When Y2ZnGe3 (Pnma) is calculated with DFT (r2SCAN), the Y 4d PDOS at E<sub>F</sub> (states/eV/Y atom) is 0.26, the Zn 3d PDOS at E<sub>F</sub> (states/eV/Zn atom) is 0.006, the Ge 4s PDOS at E<sub>F</sub> (states/eV/Ge atom) is 0.009 and the Ge 4p PDOS at E<sub>F</sub> (states/eV/Ge atom) is 0.12.
We ran DFT (r2SCAN) on Ba6Ga2O (P21/c) and found that its Ba 5d PDOS at E<sub>F</sub> (states/eV/Ba atom) is 0.47, its Ga 4s PDOS at E<sub>F</sub> (states/eV/Ga atom) is 0.019, its Ga 4p PDOS at E<sub>F</sub> (states/eV/Ga atom) is 1.66 and its O 2p PDOS at E<sub>F</sub> (states/eV/O atom) is 0.029.
We ran DFT (r2SCAN) on orthorhombic Sr<sub>2</sub>Ag<sub>3</sub>Al<sub>5</sub> (Ibam) and found that its Sr 4d PDOS at E<sub>F</sub> (states/eV/Sr atom) is 0.50, its Ag 4d PDOS at E<sub>F</sub> (states/eV/Ag atom) is 0.065 and its Al 3p PDOS at E<sub>F</sub> (states/eV/Al atom) is 0.48.
We ran DFT (r2SCAN) on tetragonal Fe<sub>2</sub>Ni<sub>9</sub>Pd (P4/mmm) and found that its Fe 3d PDOS at E<sub>F</sub> (states/eV/Fe atom) is 0.28, its Ni 3d PDOS at E<sub>F</sub> (states/eV/Ni atom) is 0.68 and its Pd 4d PDOS at E<sub>F</sub> (states/eV/Pd atom) is 0.51.